Simulation summary

Within DFT-r2SCAN, BaGePt2 [Pmmn] is found to have an E_f of -0.79 eV atom⁻¹.
Li2MnO6W [R3] was studied in r2SCAN+U, where its E_f equals -2.16 eV atom⁻¹.
PrH2Cl [R-3m] was studied in r2SCAN+rVV10, where its E_f equals -1.40 eV atom⁻¹.
K2O6PuSi2 [R-3m] was studied in DFT-r2SCAN, where its E_f equals -2.75 eV atom⁻¹.
CoGa12Y4 [Im-3m] was studied in DFT-r2SCAN, where its E_f equals -0.57 eV atom⁻¹.
Within DFT-r2SCAN, Fe5Rh4Pt [P4/mmm] is found to have an E_f of -0.23 eV atom⁻¹.
Ca3Ga3Ni [C2/m] was studied in DFT-r2SCAN, where its E_f equals -0.48 eV atom⁻¹.
Within DFT-r2SCAN, Al2Pd8Pt [C2/m] is found to have an E_f of -0.48 eV atom⁻¹.
Within DFT-r2SCAN, Sc2W4Ge3C3 [C2/c] is found to have an E_f of -0.28 eV atom⁻¹.
Within r2SCAN+U, SmBiNi2O6 [R3] is found to have an E_f of -1.82 eV atom⁻¹.
Fr2O8P2Zr [P-3m1] was studied in DFT-r2SCAN, where its E_f equals -2.79 eV atom⁻¹.
NiSe [R-3m] was studied in r2SCAN+rVV10, where its E_f equals -0.29 eV atom⁻¹. When NiSe (phase not stated) is measured, the formation enthalpy is -14.1 kcal/mol (298 K).
Within r2SCAN+rVV10, As4Ba2LaPa [P2/m] is found to have an E_f of -1.49 eV atom⁻¹.
Within DFT-r2SCAN, NiPt2Zn8 [Immm] is found to have an E_f of -0.34 eV atom⁻¹.
F7Li4Zn [Cm] was studied in DFT-r2SCAN, where its E_f equals -2.69 eV atom⁻¹.
Within DFT-r2SCAN, Li3O8RhSc3 [R-3m] is found to have an E_f of -2.71 eV atom⁻¹.
CS2Sc3 [Immm] was studied in DFT-r2SCAN, where its E_f equals -1.74 eV atom⁻¹.
Within DFT-r2SCAN, Cr2Fe [P-1] is found to have an E_f of 0.26 eV atom⁻¹.
Within DFT-r2SCAN, Al3EuO8Pb2 [Pn-3m] is found to have an E_f of -2.70 eV atom⁻¹.
F6MnTl2V [Fm-3m] was studied in r2SCAN+U, where its E_f equals -2.59 eV atom⁻¹.
Within DFT-r2SCAN, Ca2Au2Ga [Immm] is found to have an E_f of -0.74 eV atom⁻¹.
As2CsO8Pu [P-3] was studied in r2SCAN+U, where its E_f equals -2.02 eV atom⁻¹.
Within r2SCAN+rVV10, Br3GaNaTl [P21/m] is found to have an E_f of -1.07 eV atom⁻¹.
CsI6Rb2Y [R3] was studied in r2SCAN+rVV10, where its E_f equals -1.67 eV atom⁻¹.